Calculated properties

Task: estimate the BEEF-vdW result for corundum-type vanadium sesquioxide (remark: doubtful: it includes the strain energy of another functional's geometry).
Answer: formation enthalpy -2.3 eV per atom
In the lab, it shows a formation enthalpy of -1230 kJ/mol, or -2.55 eV/atom (298 K).

Q: What does HSE06 give for Ca1 Ge1 Mg1 (Pnma, orthorhombic)?
A: The formation enthalpy is -0.6 eV per atom.

Task: estimate the rVV10 result for At1 Br1 Mg1 (C2/m, monoclinic).
Answer: formation enthalpy -1.4 eV per atom

Task: estimate the MACE-MPA-0 (machine-learned potential) result for Cu2 Mg1 S1 Si1 Te3 (Pc, monoclinic).
Answer: formation enthalpy -0.4 eV per atom

Task: estimate the MACE-MPA-0 (machine-learned potential) result for Co8 Cr1 (I4/mmm, tetragonal).
Answer: formation enthalpy 0.1 eV per atom

Q: What does r2SCAN give for Al5 Co2 Ir1 Ni1 Pt1 (Cm, monoclinic) (remark: doubtful)?
A: The formation enthalpy is -0.8 eV per atom.

Task: estimate the r2SCAN result for Ni1 Pt1 Si2 (P2_1/m, monoclinic).
Answer: formation enthalpy -0.6 eV per atom

Task: estimate the r2SCAN+SOC result for Al1 Au1 Sr2 (R3m, rhombohedral) (remark: doubtful: it includes the strain energy of another functional's geometry).
Answer: formation enthalpy -0.5 eV per atom

Q: What does WC give for HfTaGe (Pnma) (remark: doubtful: it includes the strain energy of another functional's geometry)?
A: The formation enthalpy is -0.6 eV per atom.

Q: What does PBEsol give for As2 Fe1 Pt1 Zr2 (I-42d, tetragonal)?
A: The formation enthalpy is -0.9 eV per atom.

Task: estimate the PET-OMat-S (machine-learned potential) result for Ge3 Ni1 Ru3 Zr2 (Amm2, orthorhombic).
Answer: formation enthalpy -0.5 eV per atom

Q: What does PET-OMAD-S (machine-learned potential) give for Pb2Sn2SeSTe2 (Pmm2)?
A: The formation enthalpy is -0.4 eV per atom.

Q: What does HSE06 give for Lu1 O8 Sb2 Y1 (C2, monoclinic)?
A: The formation enthalpy is -2.4 eV per atom.

Task: estimate the rev-vdW-DF2 result for Cd1 Pb1 Sn2 Te4 (C2/m, monoclinic) (remark: doubtful: it includes the strain energy of another functional's geometry).
Answer: formation enthalpy -0.3 eV per atom

Task: estimate the MACE-MPA-0 (machine-learned potential) result for Nb1 V5 W4 (P4/mmm, tetragonal).
Answer: formation enthalpy -0.1 eV per atom

Q: What does HSE06 give for C3 Si1 Ti1 W1 (P3m1, trigonal) (remark: doubtful: it includes the strain energy of another functional's geometry)?
A: The formation enthalpy is 0.1 eV per atom.

Q: What does MS-B86bl give for Au1 Ga2 Rh1 Sr1 (P4/nmm, tetragonal) (remark: doubtful: it includes the strain energy of another functional's geometry)?
A: The formation enthalpy is -0.7 eV per atom.

Task: estimate the r2SCAN-L result for C2 Ge3 La2 Si1 Ta4 (I4mm, tetragonal) (remark: doubtful: it includes the strain energy of another functional's geometry).
Answer: formation enthalpy -0.6 eV per atom

Q: What does PBEsol give for Sc8Fe2In3Ga3 (I4/mmm)?
A: The formation enthalpy is -0.5 eV per atom.

Task: estimate the r2SCAN result for Sr4CaTe5 (I4/mmm).
Answer: formation enthalpy -2.0 eV per atom

Task: estimate the PBEsol result for Ag3Hg2In3Te6Se2 (P1).
Answer: formation enthalpy -0.2 eV per atom

Q: What does TM give for O1 Si1 Zr3 (Cmcm, orthorhombic) (remark: doubtful: it includes the strain energy of another functional's geometry)?
A: The formation enthalpy is -1.7 eV per atom.

Q: What does HSE06 give for Ir6 Mn1 Ti5 (P2/m, monoclinic) (remark: not the ground state; doubtful: it includes the strain energy of another functional's geometry)?
A: The formation enthalpy is -1.0 eV per atom.

Task: estimate the r2SCAN+SOC result for Ge7 V10 (P-31m, trigonal).
Answer: formation enthalpy -0.4 eV per atom